First-principles data

crystal, symmetry, system, theory, remark, result
ordered Si0.5Ge0.25Sn0.25, "P3m1, #156", uniaxial [0001] strain of +1.5%, PBEsol, -, density of states within about 0.2 eV of the Fermi energy 0.103 states/eV per atom
ZrMo3N4, "P-3m1, #164", at 3 GPa, PBEsol, -, density of states within about 0.2 eV of the Fermi energy 0.376 states/eV per atom
PbSnS3, "R3m, #160", +1.6% biaxial strain parallel to (0001), PBE, "doubtful: the average over energy may be far from the value at the Fermi level itself, and can even change the other way", density of states within about 0.2 eV of the Fermi energy 0.168 states/eV per atom
La3AlGe, "Pm-3m, #221", -, LDA+SOC, -, density of states within about 0.2 eV of the Fermi energy 1.136 states/eV per atom
LuAuGe, P63mc, -, PBEsol, doubtful, density of states within about 0.2 eV of the Fermi energy 0.148 states/eV per atom
RhPtAl2, "P4/mmm, #123", -, LDA, -, density of states within about 0.2 eV of the Fermi energy 0.397 states/eV per atom; ⟨vF⟩ 6.249 10⁵ m/s
RuIr2, Amm2, on the lattice of RuCo2, PBE, -, density of states within about 0.2 eV of the Fermi energy 0.712 states/eV per atom
cobalt monosilicide, "P63/mmc, #194", -, r2SCAN, -, density of states within about 0.2 eV of the Fermi energy 0.800 states/eV per atom
Ta3NbWMo3, "Cmm2, #35", +0.5% biaxial strain parallel to (001), PBE, -, density of states within about 0.2 eV of the Fermi energy 0.711 states/eV per atom; strain energy Es 0.641 meV atom⁻¹; ⟨σ∥⟩ (tension positive) 1.602 GPa
SrPd2Ge2, "I4/mmm, #139", at 8 GPa, LDA, -, density of states within about 0.2 eV of the Fermi energy 0.576 states/eV per atom
PdHg2Zn, "Pmm2, #25", +1.5% biaxial strain parallel to (001), PBE, -, density of states within about 0.2 eV of the Fermi energy 0.343 states/eV per atom
RuNiSi4, P4/mmm, -, PBEsol, -, density of states within about 0.2 eV of the Fermi energy 0.352 states/eV per atom
ZrCuPb2, "P4/nmm, #129", +3.6% biaxial strain parallel to (001), PBE, -, density of states within about 0.2 eV of the Fermi energy 0.548 states/eV per atom
Sr2ZrRuO6, I4/m, +3.6% uniaxial strain along [100], PBEsol, -, density of states within about 0.2 eV of the Fermi energy 0.262 states/eV per atom; degree of spin polarisation around EF -93.25 %; largest local spin magnetic moment μ_spin 1.058 μ_B; strain energy Es 9.406 meV atom⁻¹; tension-positive uniaxial stress 6.682 GPa
NiCu, "Cmmm, #65", -, vdW-DF-C09, doubtful, density of states within about 0.2 eV of the Fermi energy 0.876 states/eV per atom
Ga2Se2Te, -, "sheet, on the lattice of Sb2Se2Te", PBE, doubtful, density of states within about 0.2 eV of the Fermi energy 0.492 states/eV per atom
Au3Ag3Sn2, "Pmm2, #25", keeping the Ni3Ag3Sn2 lattice, r2SCAN, -, density of states within about 0.2 eV of the Fermi energy 0.224 states/eV per atom
BaAl2, Fd-3m, -, PBE, -, density of states within about 0.2 eV of the Fermi energy 0.570 states/eV per atom; G_Hill 31.40 GPa; modulus of elasticity (Hill average) 75.55 GPa; elastic stiffness constant C11 82.34 GPa; elastic stiffness constant C12 22.40 GPa; elastic stiffness constant C44 32.40 GPa
TaPtTe4, "C2/m, #12", -, PBE+D3(BJ), -, density of states within about 0.2 eV of the Fermi energy 0.607 states/eV per atom
copper silver sulfide, "P4/nmm, #129", +1.2% biaxial strain parallel to (100), PBEsol, doubtful, density of states within about 0.2 eV of the Fermi energy 0.084 states/eV per atom
Ru2Nb3N5, "R-3m, #166", -, LAK, -, density of states within about 0.2 eV of the Fermi energy 0.337 states/eV per atom
AsCoO3, "P4mm, #99", at 6 GPa, PBE, -, density of states within about 0.2 eV of the Fermi energy 0.352 states/eV per atom
TiPtTe4, "P2/m, #10", -, SCAN, -, density of states within about 0.2 eV of the Fermi energy 0.493 states/eV per atom
CuIn2Te4, "I-4, #82", +2% biaxial strain parallel to (100), SCAN, -, density of states within about 0.2 eV of the Fermi energy 0.517 states/eV per atom
BeAl, P-6m2, -, LDA, -, density of states within about 0.2 eV of the Fermi energy 0.394 states/eV per atom; ⟨vF⟩ 11.32 10⁵ m/s
ZrSi3Ge4, Cm, -, r2SCAN, -, density of states within about 0.2 eV of the Fermi energy 0.180 states/eV per atom
B1 yttrium monoarsenide, -, -, LDA, -, density of states within about 0.2 eV of the Fermi energy 0.115 states/eV per atom; G_Hill 59.25 GPa; modulus of elasticity (Hill average) 145.7 GPa; elastic stiffness constant C11 218.7 GPa; elastic stiffness constant C12 25.18 GPa; elastic stiffness constant C44 42.19 GPa
Cs3NbAl2B3, "P-62m, #189", -, PBEsol, -, density of states within about 0.2 eV of the Fermi energy 0.981 states/eV per atom
tin(IV) hydride, "Cmcm, #63", -, PBE, -, density of states within about 0.2 eV of the Fermi energy 0.150 states/eV per atom
AgCu4In, P-6m2, -, PBE, -, density of states within about 0.2 eV of the Fermi energy 0.313 states/eV per atom
MnCoPdNi, "Pmmm, #47", "under biaxial strain of +1% in the (001) plane, other dimensions fixed", PBEsol, -, density of states within about 0.2 eV of the Fermi energy 1.219 states/eV per atom; degree of spin polarisation around EF -18.62 %; largest local spin magnetic moment μ_spin 3.218 μ_B; strain energy Es 2.329 meV atom⁻¹; ⟨σ∥⟩ (tension positive) 3.476 GPa
CuW, "P4/mmm, #123", -, LDA, -, density of states within about 0.2 eV of the Fermi energy 0.719 states/eV per atom; ⟨vF⟩ 5.469 10⁵ m/s